Zn4YCd (#191)
functional: MACE-MPA-0 (machine-learned potential)
elastic constant C44: 18.04 GPa
ν_VRH: 0.304
longitudinal wave speed cL in a polycrystal: 3.903 km s⁻¹
vt (polycrystal): 2.069 km s⁻¹
Debye temperature derived from elastic moduli: 259.3 K

VZrHfN3 (#187)
functional: vdW-DF3-opt1
density of states within about 0.4 eV of the Fermi energy: 0.537 states/eV per atom

MgCd2Hg2Te5 (R3m)
functional: PET-OMat-S (machine-learned potential)
volume per atom: 36 A^3/atom

Au2Se2BrCl (#1)
functional: rVV10
maximum zone-centre phonon frequency ω_max of the modelled cell: 292.2 cm⁻¹
enthalpy of mixing ΔH_mix from the P-1 end members AuSeCl and AuSeBr: 0.151 meV per atom

Ga2In2NSb3 (#156), sheared by +1.2% between the [11-20] and [0001] axes
functional: HSE06 hybrid DFT
density of states within about 0.2 eV of the Fermi energy: 0.112 states/eV per atom
total energy per atom referenced to zero strain: 0.297 meV per atom
shear stress τ: 0.297 GPa

CuNa2AsTe4 (#121)
functional: MACE-MPA-0 (machine-learned potential)
volume per atom: 34 A^3/atom

AgPtMg2 (#225)
functional: r2SCAN meta-GGA
electron-phonon resistivity at 300 K: 5 μΩ cm

AlCuSTe (#24)
functional: r2SCAN+SOC
calculated min. direct gap: 1.108 eV

IrTi (#65)
functional: SOGGA
E_form: -0.9 eV per atom

HgZn3Mg4As4 (#1)
functional: PBE0
calculated min. direct gap: 1.453 eV

Pt8Ru3Fe (#12)
functional: PBEsol+DMFT
remark: not the ground state
largest persistent d-electron local moment in the paramagnet: 2.874 Bohr magnetons
largest unscreened (instantaneous) d-shell local moment: 3.052 Bohr magnetons

TaBe2 (#191)
functional: PET-MAD-S 1.6 (machine-learned potential)
E_form: -0.3 eV per atom

In2AlLaO6 (#148)
functional: r2SCAN+D3(BJ)-ATM
E_form: -2.6 eV per atom

CdI2-type silicon(IV) sulfide, +1.5% isotropic strain within the (0001) plane
functional: DFT-LDA
total energy per atom referenced to zero strain: 5.975 meV per atom
mean biaxial stress (tension positive): 3.560 GPa

HfSn2S6 (P-31m)
functional: HSE06+D3(BJ)
remark: without LO-TO splitting
highest optical phonon frequency at Γ: 346 cm⁻¹

Ir7Rh2 (P-31m)
functional: optB88-vdW
density of states within about 0.2 eV of the Fermi energy: 1.085 states/eV per atom

Zn4CdS3Se2 (#160)
functional: WC
calculated band gap Eg: 0.8 eV

Y2B3C (#44)
functional: HSE06 hybrid DFT
E_form: -0.5 eV per atom

AgAuPbO2 (C2/c)
functional: LAK
electron effective mass: 0.45 m_0

InCd2AuS4 (#121)
functional: HISS
remark: without LO-TO splitting
highest optical phonon frequency at Γ: 331 cm⁻¹

Ni2HfGe (#194)
functional: LAK
density of states within about 0.2 eV of the Fermi energy: 0.638 states/eV per atom

Hg2Zn3S4Se (I-4m2)
functional: PBE0+SOC
volume per atom: 23 A^3/atom

IrCoCuAl3 (P4mm)
functional: HSE06 hybrid DFT
calculated band gap Eg: 0.0 eV

Ir3Ru3V2 (#187)
functional: DFT (PBEsol)
elastic constant C33: 612.7 GPa
elastic constant C44: 167.8 GPa
ν_VRH: 0.272
longitudinal wave speed cL in a polycrystal: 6.126 km s⁻¹
vt (polycrystal): 3.429 km s⁻¹
Debye temperature derived from elastic moduli: 478.2 K